tetragonal cesium potassium cadmium arsenide (CsKCd2As2) in P4mm | WC (remark: doubtful: the gap is so narrow that the bands may be inverted) | hole mass (harmonic mean over directions) 0.390 m_e
rhombohedral cadmium zinc sulfide (Cd3Zn4S7) in R3m | DFT (PBEsol) | hole mass (harmonic mean over directions) 0.450 m_e | shear modulus (Hill average) 24.66 GPa | Young's modulus (Hill average) 66.11 GPa | elastic constant C11 105.1 GPa | elastic constant C12 49.07 GPa
rhombohedral InAl4PAs4 in R3m | OFR2 | hole mass (harmonic mean over directions) 0.281 m_e
Ba3P2O2S6 in P-3m1 | DFT (r2SCAN) (remark: doubtful) | hole mass (harmonic mean over directions) 0.806 m_e
NaIF6 in R-3 | HLE16 | hole mass (harmonic mean over directions) 3.981 m_e
orthorhombic CuIrSiS4 in Imma | DFT (PBEsol) (remark: doubtful) | hole mass (harmonic mean over directions) 0.549 m_e
rhombohedral scandium indium aluminum nitride (ScInAl2N4) in R-3m | SOGGA | hole mass (harmonic mean over directions) 0.682 m_e | shear modulus (Hill average) 150.9 GPa | Young's modulus (Hill average) 370.5 GPa | elastic constant C11 447.1 GPa | elastic constant C12 130.6 GPa
rhombohedral beryllium cadmium sulfide (Be3Cd5S8) in R3m | MS-B86bl | hole mass (harmonic mean over directions) 0.518 m_e
CaGa2Se2Te2 in Cccm | DFT (PBEsol) (remark: doubtful: two programs disagree under PBEsol) | hole mass (harmonic mean over directions) 0.501 m_e
cubic barium thallium niobium oxide (Ba2TlNbO6) in Fm-3m | SCAN+rVV10 (remark: doubtful) | hole mass (harmonic mean over directions) 0.648 m_e
monoclinic magnesium vanadium oxide (Mg2VO4) in C2/m | DFT (r2SCAN) (remark: doubtful) | hole mass (harmonic mean over directions) 3.107 m_e
BaCaCO3F2 in P63/mmc | DFT (PBEsol) | hole mass (harmonic mean over directions) 1.247 m_e | shear modulus (Hill average) 34.87 GPa | Young's modulus (Hill average) 88.20 GPa | Poisson's ratio (Hill average) 0.265 | longitudinal speed of sound in a polycrystal 5.013 km/s